{"formula": "Be3Cu2Hf", "sg": "P6/mmm", "xc": "r2SCAN meta-GGA", "theoretical electronic band gap [eV]": 0.0}
{"formula": "Br2CsI", "sg": "R-3m", "xc": "r²SCAN+rVV10", "net magnetization [μB per atom]": 0.0}
{"formula": "Br2HgP2", "sg": "P21", "xc": "r²SCAN+rVV10", "theoretical minimum vertical gap between the valence and conduction bands [eV]": 0.50}
{"formula": "BrScSe", "sg": "Pmmn", "xc": "r²SCAN+rVV10", "net magnetization [μB per atom]": 0.0}
{"formula": "O4SnTi", "sg": "Pm", "xc": "r2SCAN meta-GGA", "net magnetization [μB per atom]": 0.0}
{"formula": "Ge2Mo5Ni", "sg": "I4/mcm", "case": "element: Ni", "xc": "r2SCAN meta-GGA", "average screening-induced shift of the nickel 2p3/2 level [eV]": -0.43}
{"formula": "PbGe2S4", "sg": "Ama2", "xc": "r²SCAN+rVV10", "lowest zone-center optical phonon frequency [1/cm]": 18, "maximum phonon frequency ω_max [1/cm]": 411}
{"formula": "AuBaLi8", "sg": "Amm2", "xc": "r²SCAN+rVV10", "crystal density [g cm⁻³]": 2.70, "cohesive energy (E_coh) [eV atom⁻¹]": 2.03, "electronic DOS g(E_F) [per eV per atom]": 0.482}